First-principles data

Calculations on a (001) slab of tetragonal Ba2NiO4 (I4/mmm, no. 139) (film 19.3 angstroms in thickness) with WC (remark: doubtful: it includes the strain energy of another functional's geometry) yield a specific surface energy of 0.35 J/m2.

With DFT-r2SCAN, we obtain for a (001) slab of tetragonal Ba2VS4 (I4/mmm, no. 139) (film 15.6 angstroms in thickness) a specific surface energy of 0.34 J/m2.

Calculations on a (110) slab of tetragonal Pd4NiIn5 (P4/mmm, no. 123) (film 4.5 angstroms in thickness) with DFT-HSE06 (remark: doubtful: it includes the strain energy of another functional's geometry) yield a specific surface energy of 0.94 J/m2.

Calculations on the (11-20) surface of Ti2CoAl (R3m) (7.1 Å film) with MACE-MPA-0 (machine-learned potential) yield a specific surface energy of 1.54 J/m2.

Calculations on a (001) slab of monoclinic CaIn3Bi2 (C2/c, no. 15) (film 17.9 angstroms in thickness) with DFT-HSE06 (remark: doubtful: it includes the strain energy of another functional's geometry) yield a specific surface energy of 0.37 J/m2.

With DFT-PBEsol, we obtain for a (10-10) slab of hexagonal Y3NiIn2Ga3 (P-62m, no. 189) (film 12.3 angstroms in thickness) a specific surface energy of 1.04 J/m2.

With HSE12s, we obtain for the (001) surface of Pd6Au2Ag (C2/m) (7.9 Å film) (remark: doubtful: it includes the strain energy of another functional's geometry) a specific surface energy of 1.49 J/m2.

Calculations on a (100) slab of tetragonal NiAg2Al4 (I4mm, no. 107) (film 4.3 angstroms in thickness) with DFT-PBEsol yield a specific surface energy of 1.43 J/m2.

Calculations on a (10-10) slab of hexagonal Y3PtGa3Sn2 (P-62m, no. 189) (film 18.8 angstroms in thickness) with r2SCAN+SOC yield a specific surface energy of 0.72 J/m2.

Calculations on the (110) surface of Ca3Ir2B (C2/c) (12.2 Å film) with r2SCAN+SOC (remark: doubtful: it includes the strain energy of another functional's geometry) yield a specific surface energy of 1.00 J/m2.

Calculations on a (101) slab of tetragonal Ru2ZnAl3 (P4/mmm, no. 123) (film 8.7 angstroms in thickness) with PET-MAD-S 1.6 (machine-learned potential) yield a specific surface energy of 2.47 J/m2.

With WC, we obtain for a (110) slab of CsCl-type CaHg (Pm-3m, no. 221) (film 15.8 angstroms in thickness) (remark: doubtful: it includes the strain energy of another functional's geometry) a specific surface energy of 0.65 J/m2.

With SevenNet-l3i5 (machine-learned potential), we obtain for the (11-20) surface of MgCd2ZnSe4 (P3m1) (6.3 Å film) a specific surface energy of 0.31 J/m2.

Calculations on a (110) slab of cubic PdAgZnIn (F-43m, no. 216) (film 9.0 angstroms in thickness) with PET-OMat-S (machine-learned potential) yield a specific surface energy of 0.66 J/m2.

Calculations on a (100) slab of orthorhombic CsBeF3 (P212121, no. 19) (film 7.2 angstroms in thickness) with DFT-PBEsol yield a specific surface energy of 0.24 J/m2.

With DFT-HSE06, we obtain for a (100) slab of tetragonal Au3Ag (I4/mmm, no. 139) (film 8.1 angstroms in thickness) (remark: doubtful: it includes the strain energy of another functional's geometry) a specific surface energy of 0.95 J/m2.

Calculations on a (11-20) slab of rhombohedral CuInO3 (R3m, no. 160) (film 6.8 angstroms in thickness) with MACE-MPA-0 (machine-learned potential) yield a specific surface energy of 0.78 J/m2.

Calculations on a (110) slab of tetragonal Ir4RhAl5 (P4/mmm, no. 123) (film 8.5 angstroms in thickness) with WC (remark: doubtful: it includes the strain energy of another functional's geometry) yield a specific surface energy of 2.10 J/m2.

Calculations on a (100) slab of orthorhombic La3Ni2Ge2 (Immm, no. 71) (film 4.3 angstroms in thickness) with DFT-r2SCAN yield a specific surface energy of 1.09 J/m2.

Calculations on a (110) slab of cubic LiCu2Si (Fm-3m, no. 225) (film 6.0 angstroms in thickness) with DFT-PBEsol yield a specific surface energy of 1.31 J/m2.

Calculations on a (001) slab of cryolite-type sodium hexafluoroscandate (film 8.1 angstroms in thickness) with r2SCAN+D3(BJ) yield a specific surface energy of 0.61 J/m2.

With DFT (LDA), we obtain for a (100) slab of tetragonal MgAg2Cu (I-4m2, no. 119) (film 9.8 angstroms in thickness) (remark: doubtful: it includes the strain energy of another functional's geometry) a specific surface energy of 1.29 J/m2.

With DFT (LDA), we obtain for a (100) slab of tetragonal TiTaSi (P4/nmm, no. 129) (film 10.7 angstroms in thickness) (remark: doubtful: it includes the strain energy of another functional's geometry) a specific surface energy of 2.91 J/m2.

Calculations on a (100) slab of monoclinic Ti2V3Si4 (P21/c, no. 14) (film 12.1 angstroms in thickness) with HISS (remark: doubtful: it includes the strain energy of another functional's geometry) yield a specific surface energy of 2.25 J/m2.

Calculations on a (100) slab of orthorhombic Mn3Al2B2 (Cmmm, no. 65) (film 4.3 angstroms in thickness) with DFT-r2SCAN yield a specific surface energy of 2.29 J/m2.

Calculations on a (110) slab of tetragonal RhPt4 (I4/m, no. 87) (film 4.4 angstroms in thickness) with DFT-r2SCAN yield a specific surface energy of 2.28 J/m2.

With HSE12, we obtain for a (100) slab of monoclinic Eu2CN2Cl2 (C2/m, no. 12) (film 14.2 angstroms in thickness) (remark: doubtful: it includes the strain energy of another functional's geometry) a specific surface energy of 0.76 J/m2.

With DFT-r2SCAN, we obtain for a (11-20) slab of rhombohedral InAlSe2 (R3m, no. 160) (film 3.7 angstroms in thickness) a specific surface energy of 0.09 J/m2.

Calculations on a (11-20) slab of hexagonal YScCSe (P63mc, no. 186) (film 7.2 angstroms in thickness) with DFT-r2SCAN yield a specific surface energy of 1.30 J/m2.

With CHGNet 0.3.0 (machine-learned potential), we obtain for the (100) surface of ErRu2Si2 (I4/mmm) (8.3 Å film) a specific surface energy of 1.05 J/m2.

Calculations on a (100) slab of orthorhombic CaGa2Sn (Pnma, no. 62) (film 10.7 angstroms in thickness) with r2SCAN+D3(BJ) yield a specific surface energy of 0.81 J/m2.

With HISS, we obtain for a (100) slab of tetragonal potassium borohydride (film 9.3 angstroms in thickness) (remark: doubtful: it includes the strain energy of another functional's geometry) a specific surface energy of 0.22 J/m2.